Within PBEsol ΔSCF on r²SCAN geometries, La on Zr's site next to interstitial H in monoclinic ZrO2 (P21/c) (charge 0, atom: Zr with 7 O at 2.12 to 2.20 Å and 1 H at 2.32 Å, 2.3 Å from the defect) (remark: such values missed their lab check, which had only other elements) is found to have a Zr 3d core-electron binding energy shift (ΔCEBE) relative to the pristine lattice of 0.18 eV.
Within HSE06 ΔSCF, a Zr atom (bonded to 6 O at 2.01 to 2.18 Å; 2.7 Å from the defect's centre; 3.0 Å into the amorphous ZrO2 from the interface) at interstitial H (charge +1; 4.1 Å into the amorphous ZrO2 from the interface) in a stack of amorphous ZrO2 film on amorphous Al2O3 (remark: atoms' shifts narrowly missed their lab check; one small model of the interface) is found to have a Zr 3d CLS vs. mean BE inside defect-free a-ZrO2 of 0.12 eV.
The complex formed by an O self-interstitial and a Zr-on-Y substitution in cubic Y2O3 (Ia-3) (charge +1, on the Y site with 6 O at 2.25 to 2.33 Å, atom: Zr with 7 O at 2.12 to 2.22 Å, part of the defect) was studied in PBEsol ΔSCF on r²SCAN geometries (remark: such values missed their lab check, which had only other elements), where its ΔE_B(Zr 3d) relative to Zr_Y (q = +1) equals -0.12 eV.
Within PBEsol ΔSCF on HSE06 geometries, a Zr atom (bonded to 1 H at 2.00 Å and 6 O at 2.05 to 2.21 Å; bonded to the added H; 1.6 Å into the orthorhombic Hf0.5Zr0.5O2 from the interface) at an O vacancy with added H (charge +1; 0.8 Å into the orthorhombic Hf0.5Zr0.5O2 from the interface) in a stack of o-Hf0.5Zr0.5O2(100) on a-SiO2 (remark: atoms' shifts narrowly missed their lab check; one small model of the interface; the alloy is an ordered stand-in) is found to have a Zr 3d core-level shift relative to the same atom in the defect-free structure of 0.48 eV, an initial-state contribution to the Zr 3d core-level shift relative to the same atom without the defect of 0.63 eV and a Zr 3d chemical shift due to final-state effects, relative to the same atom in the defect-free system of -0.15 eV.